Simulation summary

According to GFN1-xTB (tight binding), hexagonal close-packed Pd (+6.75% shear strain between [1-100] and [0001]) has a lowest optical-branch frequency at the BZ center (negative for an imaginary mode) of 53.02 1/cm.
According to RPBE, Sc5In2GaN8 (space group Cm) has a calculated band gap of 1.13 eV.